Calculated properties

LiAg2TaSe4 (space group P-42m) | AM05 | me* 1.07 m_e
CCl2F3I (space group Cmce), +2.4% uniaxial strain along [001], other dimensions held | r²SCAN+D3(BJ)-ATM (remark: doubtful) | me* 3.17 m_e